## copper oxide CuO, 2D form
HSE06 results
remark: doubtful: this k-mesh is coarse for a metal
workfunction: 5.36 eV

## MnP-type IrSi (space group Pnma)
LDA results
electronic DOS in a window of about ±0.2 eV centered on the Fermi energy: 0.394 states/eV per atom

## Cs3NbO8 (space group I-42m)
MACE-MPA-0 (machine-learned potential) results
Voigt–Reuss–Hill shear modulus: 12.36 GPa
isotropic Young's modulus in the Voigt–Reuss–Hill (VRH) scheme: 32.76 GPa
elastic stiffness coefficient c11: 58.54 GPa
elastic stiffness coefficient c12: 20.74 GPa
elastic stiffness coefficient c13: 17.93 GPa
elastic stiffness coefficient c33: 52.19 GPa

## GaAlNAs (space group P3m1), +1.5% uniaxial strain along [0001]
r2SCAN results
electronic DOS in a window of about ±0.2 eV centered on the Fermi energy: 0.099 states/eV per atom

## anatase TiO2 (space group I41/amd), (100) plane strained biaxially by -3%
optB86b-vdW results
min. optical phonon freq. at Γ (imag. as negative): 73.64 1/cm

## CdIn2Se4 (space group I-42m)
MACE-MPA-0 (machine-learned potential) results
formation energy: -0.59 eV per atom

## barium sulfide Ba2S3 (space group I41md), uniaxial [001] strain of +4.5%
PBEsol results
ε_s: 15.2

## Al3AsSb2 (space group I-4m2)
PBEsol+D3(BJ) results
min. optical phonon freq. at Γ (imag. as negative): 57.39 1/cm

## SnSi5Ge6 (space group Pm)
PBE results
minimum distance from Ge to its nearest neighbors: 2.384 angstrom
distance from Ge to its farthest first-shell neighbor: 2.636 angstrom

## strontium iron manganese oxide SrFe2Mn2O8 (space group R-3)
PBE+U results
magnetic moment per atom: 0.00 Bohr magnetons per atom

## W3GeSi5 (space group Fmm2), 16 GPa
PBEsol results
electronic DOS in a window of about ±0.2 eV centered on the Fermi energy: 0.081 states/eV per atom

## cubic BaTiO3 (space group Pm-3m)
HSE06 results
calculated direct band gap: 3.341 eV
lab value: band gap = 3.41 eV (thermal gap from high-temperature equilibrium conductivity (above 600 C), conductivity minimum vs PO2)

## Ga2AlNAs2 (space group I-4m2)
PET-MAD-S 1.6 (machine-learned potential) results
Voigt–Reuss–Hill shear modulus: 51.82 GPa
isotropic Young's modulus in the Voigt–Reuss–Hill (VRH) scheme: 130.7 GPa
elastic stiffness coefficient c11: 170.8 GPa
elastic stiffness coefficient c12: 39.06 GPa
elastic stiffness coefficient c13: 65.14 GPa
elastic stiffness coefficient c33: 141.4 GPa

## ordered W0.75Mo0.25Te2 (space group Pmm2)
PBE+D3(BJ) results
remark: doubtful
harmonic average of the effective mass of holes over crystal directions: 1.345 m₀

## potassium bismuth zirconium oxide KBiZr2O6 (space group Pmm2), uniaxial [010] strain of +3.6%
rev-vdW-DF2 results
remark: doubtful
electron effective mass: 1.30 m₀

## rubidium aluminum oxide RbAlO2 (space group Fd-3m)
r2SCAN results
calculated direct band gap: 4.228 eV